DFT results

Within r2SCAN, Sr8PdGe2 (C2/m) is found to have an electron occupation of the 4d subshell per palladium atom of 9.7, a band center ε_4d − E_F of occupied Pd states of -2.64 eV, an electron occupation of the 4s subshell per germanium atom of 1.8, a band center ε_4s − E_F of occupied Ge states of -7.93 eV, an electron occupation of the 4p subshell per germanium atom of 4.4 and a band center ε_4p − E_F of occupied Ge states of -1.65 eV.
RbKMnCl6 (P312, no. 149) was studied in r2SCAN+U+rVV10, where its electron occupation of the 4p subshell per rubidium atom equals 6.0, its Rb 4p-band center vs. VBM (occupied states) equals -8.76 eV, its electron occupation of the 3p subshell per potassium atom equals 6.0, its K 3p-band center vs. VBM (occupied states) equals -11.11 eV, its electron occupation of the 3d subshell per manganese atom equals 5.0 and its Mn 3d-band center vs. VBM (occupied states) equals -3.79 eV.
ordered CaIn0.2Ga0.8 (P4/mmm, no. 123) was studied in r2SCAN, where its electron occupation of the 5s subshell per indium atom equals 1.5, its band center ε_5s − E_F of occupied In states equals -5.25 eV, its electron occupation of the 5p subshell per indium atom equals 2.7, its band center ε_5p − E_F of occupied In states equals -1.59 eV, its electron occupation of the 4s subshell per gallium atom equals 1.6 and its band center ε_4s − E_F of occupied Ga states equals -5.87 eV.
C11H14BrKN4O2Pt (C2/m, no. 12) was studied in r2SCAN+rVV10, where its electron occupation of the 3p subshell per potassium atom equals 6.0, its K 3p-band center vs. VBM (occupied states) equals -12.20 eV, its electron occupation of the 5d subshell per platinum atom equals 8.4, its Pt 5d-band center vs. VBM (occupied states) equals -2.44 eV, its electron occupation of the 2p subshell per carbon atom equals 2.7 and its C 2p-band center vs. VBM (occupied states) equals -6.05 eV.
Within r2SCAN+U+rVV10, Cs2NiBr5 (I4mm, no. 107) is found to have an electron occupation of the 5p subshell per cesium atom of 6.0, a Cs 5p-band center vs. VBM (occupied states) of -6.67 eV, an electron occupation of the 3d subshell per nickel atom of 8.3, a Ni 3d-band center vs. VBM (occupied states) of -3.47 eV, an electron occupation of the 4p subshell per bromine atom of 5.5 and a Br 4p-band center vs. VBM (occupied states) of -1.47 eV.
Within r2SCAN, FrIn(SeO4)2 (P-3, no. 147) is found to have an electron occupation of the 5s subshell per indium atom of 0.5, an In 5s-band center vs. VBM (occupied states) of -5.91 eV, an electron occupation of the 5p subshell per indium atom of 0.7, an In 5p-band center vs. VBM (occupied states) of -4.47 eV, an electron occupation of the 4p subshell per selenium atom of 1.4 and a Se 4p-band center vs. VBM (occupied states) of -5.03 eV.
Sc4ZnGaO (Cmcm, no. 63) was studied in r2SCAN, where its electron occupation of the 4p subshell per gallium atom equals 3.0, its band center ε_4p − E_F of occupied Ga states equals -1.57 eV, its electron occupation of the 2p subshell per oxygen atom equals 4.9 and its band center ε_2p − E_F of occupied O states equals -6.54 eV.
C22H16Ag4N14O12 (P-1) was studied in r2SCAN+rVV10, where its electron occupation of the 4d subshell per silver atom equals 9.8, its Ag 4d-band center vs. VBM (occupied states) equals -2.17 eV, its electron occupation of the 2p subshell per carbon atom equals 2.1, its C 2p-band center vs. VBM (occupied states) equals -5.95 eV, its electron occupation of the 2p subshell per oxygen atom equals 4.6 and its O 2p-band center vs. VBM (occupied states) equals -3.74 eV.
C15H12Br2O3 (P-1, no. 2) was studied in r2SCAN+rVV10, where its electron occupation of the 2p subshell per carbon atom equals 2.7, its C 2p-band center vs. VBM (occupied states) equals -5.03 eV, its electron occupation of the 1s subshell per hydrogen atom equals 0.7, its H 1s-band center vs. VBM (occupied states) equals -5.56 eV, its electron occupation of the 2p subshell per oxygen atom equals 4.3 and its O 2p-band center vs. VBM (occupied states) equals -4.10 eV.
C12H14CdI2N2 (C2/c, no. 15) was studied in r2SCAN+rVV10, where its electron occupation of the 2p subshell per nitrogen atom equals 4.1, its N 2p-band center vs. VBM (occupied states) equals -6.11 eV, its electron occupation of the 1s subshell per hydrogen atom equals 0.6, its H 1s-band center vs. VBM (occupied states) equals -5.92 eV, its electron occupation of the 4d subshell per cadmium atom equals 10 and its Cd 4d-band center vs. VBM (occupied states) equals -7.57 eV.
Within r2SCAN+rVV10, CsK4CuSb2 (R-3m, no. 166) is found to have an electron occupation of the 5p subshell per cesium atom of 6.0, a Cs 5p-band center vs. VBM (occupied states) of -10.12 eV, an electron occupation of the 3p subshell per potassium atom of 6.0, a K 3p-band center vs. VBM (occupied states) of -15.08 eV, an electron occupation of the 3d subshell per copper atom of 9.8 and a Cu 3d-band center vs. VBM (occupied states) of -1.99 eV.
C6H6OS4 (Cc, no. 9) was studied in r2SCAN+rVV10, where its electron occupation of the 2p subshell per carbon atom equals 2.7, its C 2p-band center vs. VBM (occupied states) equals -5.48 eV, its electron occupation of the 1s subshell per hydrogen atom equals 0.7, its H 1s-band center vs. VBM (occupied states) equals -5.56 eV, its electron occupation of the 2p subshell per oxygen atom equals 4.5 and its O 2p-band center vs. VBM (occupied states) equals -4.49 eV.